Compound	Case	Theory	Remark	Pt 4f7/2 core-level binding energy relative to EF (calibrated against one experimental peak) [eV]	XPS chemical shift of Pt 4f7/2 from the substrate component [eV]
uncovered (111) face of platinum	surface Pt atom (bonded to 9 Pt, and to C and O of the adsorbate; 0.4 Å above the adsorbate-free surface's top heavy atom) beside the adsorbed product of the step OMe* → O* + CH3* (earlier: OMe is adsorbed alone), coverage 0.94 per nm²	RPBE ΔSCF on r2SCAN+rVV10 geometries	the program warned about the relaxation's electronic state; the product may have lower forms	71.68	0.62